{"compound": "first transition state for hydrolysis of the Si-O bond of the SiO2 cluster model Si(OH)2F-OSiH3 in aqueous solution", "system": "1 further explicit water, in pure water, associative path; at this point: Si-O forms", "method": "B3LYP-D4/C-PCM", "r(Si–O_leaving) [Å]": 1.622, "imaginary frequency magnitude [1/cm]": 140, "Si-O distance (forming bond) [Å]": 2.350, "angle between the forming bond and the leaving-group bond [degrees]": 82}
{"compound": "transition state of the gas-phase ligand exchange Cu(acac)2 + Si2H6 → CuH(acac) + CH3C(O)CHC(CH3)OSiH2SiH3", "system": "doublet path; acac: acetylacetonate", "method": "ωB97X-D3(BJ)", "Si-O distance (forming bond) [Å]": 1.83, "MBO of the forming Si–O bond": 0.73}
{"compound": "second transition state in the aqueous cleavage of the Si-O bond of Si(CH3)F2-OSiH3 (a cluster model of a low-k organosilicate) by water (helped by H3PO4)", "system": "3 further explicit waters, etchant at 1 mol/L, associative path; at this point: H transfer", "method": "B3LYP-D4/C-PCM", "r(Si–O_leaving) [Å]": 1.810, "imaginary frequency magnitude [1/cm]": 358}
{"compound": "third transition state for Si–O bond cleavage in Si(OH)3-OSi(OH)3 (SiO2 cluster model) by HF in water", "system": "1 further explicit water, etchant at 1 mol/L, associative path; at this point: 2 H transfers", "method": "B3LYP-D4/C-PCM", "r(Si–O_leaving) [Å]": 1.765, "imaginary frequency magnitude [1/cm]": 139}
{"compound": "the second transition state in the aqueous cleavage of the Si-O bond of Si(OSiH3)3-OH (a cluster model of SiO2) by NH2O⁻", "system": "3 further explicit waters, etchant at 1 mol/L, associative path; at this point: Si-O breaks", "method": "B3LYP-D4/C-PCM", "r(Si–O_leaving) [Å]": 2.494, "imaginary frequency magnitude [1/cm]": 134}
{"compound": "second transition state of Si-O bond rupture in the wet etching of SiO2 by aqueous OH⁻ (cluster model Si(OH)3-OSiH3)", "system": "6 further explicit waters, etchant at 1 mol/L, associative path; at this point: Si-O breaks", "method": "B3LYP-D4/C-PCM", "r(Si–O_leaving) [Å]": 2.268, "imaginary frequency magnitude [1/cm]": 198}
{"compound": "Si(OH)2F-OSi(OH)3 + H2O + HF in water, first intermediate of Si-O bond hydrolysis (cluster model of SiO2)", "system": "3 further explicit waters, etchant at 1 mol/L, associative path; at this point: adduct", "method": "B3LYP-D4/C-PCM", "r(Si–O_leaving) [Å]": 1.714}
{"compound": "the second transition state in the aqueous cleavage of the Si-O bond of Si(OH)F2-OH by HF with H3PO4", "system": "3 further explicit waters, etchant at 1 mol/L, its parts already together, associative path; at this point: H transfer", "method": "B3LYP-D4/C-PCM", "r(Si–O_leaving) [Å]": 1.700, "imaginary frequency magnitude [1/cm]": 415}
{"compound": "first intermediate in the aqueous cleavage of the Si-O bond of SiF3-OGa(OH)2(H2O) (a cluster model of a silicate of Ga) by HF2⁻", "system": "3 further explicit waters, etchant at 1 mol/L, associative path; at this point: adduct", "method": "B3LYP-D4/C-PCM", "r(Si–O_leaving) [Å]": 1.627}
{"compound": "first transition state in the aqueous cleavage of the Si-O bond of Si(OH)3-OSO2OH (a cluster model of SiO2 in sulfuric acid) by water (helped by NH3)", "system": "3 further explicit waters, etchant at 1 mol/L, associative path; at this point: Si-O forms", "method": "B3LYP-D4/C-PCM", "r(Si–O_leaving) [Å]": 1.729, "imaginary frequency magnitude [1/cm]": 145, "Si-O distance (forming bond) [Å]": 2.347, "angle between the forming bond and the leaving-group bond [degrees]": 176}
{"compound": "intermediate in the aqueous cleavage of the Si-O bond of Si(OH)2-O in the ring Si(OH)2O(SiH2O) (a cluster model of strained SiO2) by HF2⁻ with NH4⁺", "system": "3 further explicit waters, etchant at 1 mol/L, its parts already together, associative path; at this point: adduct", "method": "B3LYP-D4/C-PCM", "r(Si–O_leaving) [Å]": 1.841, "new Si–F bond length [Å]": 1.699, "angle between the newly formed bond and the leaving-group bond [degrees]": 173}
{"compound": "first transition state in the aqueous cleavage of the Si-O bond of Si(OSiH3)2(O⁻)-OSiH3 (a cluster model of SiO2 in an alkali) by water (helped by H3PO4)", "system": "3 further explicit waters, etchant at 1 mol/L, associative path; at this point: Si-O forms", "method": "B3LYP-D4/C-PCM", "r(Si–O_leaving) [Å]": 1.682, "imaginary frequency magnitude [1/cm]": 101, "Si-O distance (forming bond) [Å]": 2.288, "angle between the forming bond and the leaving-group bond [degrees]": 176}
{"compound": "first transition state for Si–O bond cleavage in Si(OH)F2-OSiH3 (SiO2 cluster model) by HF in water", "system": "no further explicit waters, etchant at 1 mol/L, associative path; at this point: Si-F forms and H transfer", "method": "B3LYP-D4/C-PCM", "r(Si–O_leaving) [Å]": 1.595, "imaginary frequency magnitude [1/cm]": 750, "Si-F distance (forming bond) [Å]": 2.160, "angle between the forming bond and the leaving-group bond [degrees]": 87}
{"compound": "first transition state in the aqueous cleavage of the Si-O bond of Si(CH3)2(OH)-OSiH3 (a cluster model of a low-k organosilicate) by HF with HCl", "system": "3 further explicit waters, etchant at 1 mol/L, its parts already together, associative path; at this point: Si-F forms and H transfer", "method": "B3LYP-D4/C-PCM", "r(Si–O_leaving) [Å]": 1.649, "imaginary frequency magnitude [1/cm]": 244, "Si-F distance (forming bond) [Å]": 2.181, "angle between the forming bond and the leaving-group bond [degrees]": 82}
{"compound": "the third intermediate in the aqueous cleavage of the Si-O bond of Si(OSiH3)2(OCH3)-OSiH3 (a cluster model of SiO2) by H3PO4", "system": "3 further explicit waters, etchant at 1 mol/L, associative path; at this point: adduct", "method": "B3LYP-D4/C-PCM", "r(Si–O_leaving) [Å]": 1.994}
{"compound": "first transition state in the aqueous cleavage of the Si-O bond of Si(OH)F2-OSi(OH)3 (a cluster model of SiO2) by HO2⁻ (keeping its O-O bond)", "system": "3 further explicit waters, etchant at 1 mol/L, associative path; at this point: Si-O forms and H transfer", "method": "B3LYP-D4/C-PCM", "r(Si–O_leaving) [Å]": 1.603, "imaginary frequency magnitude [1/cm]": 618, "Si-O distance (forming bond) [Å]": 2.604, "angle between the forming bond and the leaving-group bond [degrees]": 83}
{"compound": "second intermediate in the aqueous cleavage of the Si-O bond of SiF-O at a corner of the prism Si6O9, on the edge between its two triangles, whose other corners bear H (a cluster model of SiO2) by water (helped by H3PO4)", "system": "3 further explicit waters, etchant at 1 mol/L, associative path; at this point: adduct", "method": "B3LYP-D4/C-PCM", "r(Si–O_leaving) [Å]": 1.687}
{"compound": "second transition state in the aqueous cleavage of the Si-O bond of Si(NH2)2(OH)-OSiH3 (a cluster model of silicon oxynitride) by OH⁻ with N(CH3)4⁺", "system": "3 further explicit waters, etchant at 1 mol/L, its parts already together, associative path; at this point: Si-O breaks", "method": "B3LYP-D4/C-PCM", "r(Si–O_leaving) [Å]": 2.399, "imaginary frequency magnitude [1/cm]": 153}
{"compound": "the first intermediate in the aqueous cleavage of the Si-O bond of Si(OH)F2-OSiH3 (a cluster model of SiO2) by water", "system": "1 further explicit water, in pure water, associative path; at this point: adduct", "method": "B3LYP-D4/C-PCM", "r(Si–O_leaving) [Å]": 1.639}
{"compound": "2nd intermediate in Si-O cleavage with OH⁻(aq) as the etching species and the SiF3-OSiH3 cluster standing in for SiO2", "system": "4 further explicit waters, etchant at 1 mol/L, associative path; at this point: adduct", "method": "B3LYP-D4/C-PCM", "r(Si–O_leaving) [Å]": 1.751}